Simulation summary

Within RPBE on r2SCAN geometries, zirconium diffusion by exchange with a vacancy in cubic W in Pm-3n (occupying the W lattice site, associated with a missing W atom) (remark: the same calculation in r2SCAN missed its lab check on differences between solutes) is found to have an activation energy of diffusion with equilibrium vacancies of 6.39 eV and a diffusion activation energy at constant vacancy concentration of 2.92 eV.
Within HSE06//r2SCAN+rVV10, HBr-dosed m-WO3(001), initially clean, at an uptake of 3.7 HBr nm⁻² (simulation cell with a 1.08 nm² cross-section parallel to the surface) is found to have a ΔE_vac vs. the unmodified surface (referenced to the potential deep in the slab) of 0.51 eV.
Within optB88-vdW//rev-vdW-DF2, SiH3CH3 adsorbed on Si-terminated C54-TiSi2(111) precovered with 3.9 (Cp) per nm² (1.82 nm² of surface per periodic cell) (remark: the same calculation in rev-vdW-DF2 missed its lab check on clean surfaces; the layer has a lower arrangement that the search missed) is found to have an adsorption energy E_ads (negative = bound) of -0.43 eV.
Within LAK on r2SCAN geometries, an In atom (bonded to 6 O; 3.71 Å from the defect) at an O vacancy holding one H (charge -1; as H on metal; the missing O was bonded to 4 In; nearest metals In at 2.0 Å, In at 2.2 Å, In at 2.3 Å, In at 2.6 Å and Zn at 3.5 Å) in amorphous In-Zn-O with In:Zn = 2:1 (remark: such values missed their lab check, which had only other elements; a learned potential made the glass; it may ionize in a larger cell; metals trap two of the electrons, and in HSE06 such forms are almost never as stable as charge +1; the sign means little, as η is near 1) is found to have a ¹¹⁵In NMR quadrupolar coupling parameter C_Q of 107 MHz.
An O atom (bonded to 2 In and 1 Ga; 3.44 Å from the defect) at an O vacancy (charge +2; the missing O was bonded to 1 In, 1 Ga and 1 Zn; nearest metals Ga at 2.2 Å, In at 2.5 Å, Zn at 2.6 Å, In at 3.1 Å and Ga at 3.5 Å) in amorphous mixed oxide of indium, gallium and zinc in the atomic proportions 3:2:1 was studied in DFT (r2SCAN) (remark: not checked against measurements; a learned potential made the glass; without the cell's charged background, about 0.2 eV higher per unit of positive charge; with the core hole its sign may differ), where its O 1s binding energy shift without final-state effects, relative to the O average in the defect-free film equals 0.53 eV and its O 1s binding energy shift in the initial-state approximation, relative to the same atom without the defect equals 0.18 eV.
Within RPBE on PBEsol geometries, P_Nb at the 1/2⟨111⟩ screw dislocation in cubic Nb in Im-3m (1/2⟨111⟩ dislocation, line along ⟨111⟩, one defect every 8.5 Å along the dislocation) (remark: the same calculation in r2SCAN missed its lab check in other metals) is found to have a defect–dislocation binding energy, positive for attraction of 0.59 eV.
A La_Mo center in cubic AlMo3 in Pm-3n (chemical potentials bounded by the elemental phases or spontaneous vacancy formation, competing compounds not considered) was studied in RPBE on r2SCAN geometries (remark: not checked against measurements), where its heat of solution of bulk lanthanum at the Mo-rich limit equals 3.75 eV and its heat of solution of bulk lanthanum at the Al-rich limit equals 3.45 eV.
Within r2SCAN ΔSCF on r2SCAN+rVV10 geometries, a surface O atom (bonded to Mo of the adsorbate; 1.0 Å above the adsorbate-free surface's top heavy atom) beside reacted MoF6 (split into F5MoO (with O from the slab, on Zn) and F (on Zn)) on fluorinated w-ZnO(10-10), 11.9 F nm⁻² (coverage 0.75 × 10¹⁴ cm⁻²) (remark: its lab check passed, but had no case like this; the surface is metastable, as it has a lower form; other products may be lower) is found to have an O 1s initial-state shift vs. the substrate line of 1.11 eV.